First-principles data

We ran r2SCAN+U and HSE06 on H3NiO7SY (Pnma) and found that its highest polar longitudinal frequency is 3641 cm-1.
We ran r2SCAN on Al4SiC4 (P63mc) and found that its highest polar longitudinal frequency is 913 cm-1.
We ran r2SCAN and PBEsol on Gd3(BO3)S3 (P-1) and found that its highest polar longitudinal frequency is 1334 cm-1.
We ran r2SCAN on calcium aluminum vanadium oxide (Ca2AlVO6) (C2/m) and found that its highest polar longitudinal frequency is 805 cm-1.
We ran r2SCAN on zirconium titanium oxide (Zr2TiO6) (P4_2/mnm) and found that its highest polar longitudinal frequency is 761 cm-1.
We ran r2SCAN and r2SCAN+rVV10 on strontium bismuth nitride (Sr3BiN) (P6_3/mmc) and found that its highest polar longitudinal frequency is 451 cm-1.
We ran r2SCAN on sodium zinc sulfide (Na6ZnS4) (P6_3mc) and found that its highest polar longitudinal frequency is 327 cm-1.
When barium titanium sulfide (BaTiS4) (C2/c) is calculated with r2SCAN and r2SCAN+rVV10, the highest polar longitudinal frequency is 504 cm-1.
We ran r2SCAN and HSE06 on NbO4Si (I4_1/amd) and found that its highest polar longitudinal frequency is 1140 cm-1.
When BaHfGeO5 (C2/c) is calculated with r2SCAN, the highest polar longitudinal frequency is 790 cm-1.
We ran PBEsol+U on Sr3CaIrO6 (R-3c) and found that its highest polar longitudinal frequency is 582 cm-1.
When PdTiF6 (R-3) is calculated with r2SCAN and HSE06, the highest polar longitudinal frequency is 720 cm-1.
We ran r2SCAN on Cs3TiF7 (P4/mbm) and found that its highest polar longitudinal frequency is 637 cm-1.
When BaSr4S5 (Immm) is calculated with r2SCAN and r2SCAN+rVV10, the highest polar longitudinal frequency is 289 cm-1.
We ran r2SCAN and HSE06 on CuRuF7 (Imma) and found that its highest polar longitudinal frequency is 747 cm-1.
We ran r2SCAN+U and PBEsol+U on Sr3V2O6 (P-1) and found that its highest polar longitudinal frequency is 623 cm-1.
When SnSb2O6 (P-31m) is calculated with r2SCAN, the highest polar longitudinal frequency is 664 cm-1.
We ran r2SCAN+U+rVV10 and HSE06 on CrF6Xe (P2_1/c) and found that its highest polar longitudinal frequency is 781 cm-1.
We ran r2SCAN+U and HSE06 on AsNi2O6Zn (P1) and found that its highest polar longitudinal frequency is 722 cm-1.
When Ca6Te5 (C2/m) is calculated with r2SCAN and r2SCAN+rVV10, the highest polar longitudinal frequency is 211 cm-1.
When B2Li2Na2O5 (Cmcm) is calculated with r2SCAN, the highest polar longitudinal frequency is 1508 cm-1.
We ran r2SCAN on O6TeY2 (P2_12_12_1) and found that its highest polar longitudinal frequency is 767 cm-1.
When barium molybdenum oxide (Ba2Mo3O10) (C2/m) is calculated with r2SCAN+U and HSE06, the highest polar longitudinal frequency is 868 cm-1.
When indium tungsten oxide (InWO4) (Cmmm) is calculated with r2SCAN+U and HSE06, the highest polar longitudinal frequency is 843 cm-1.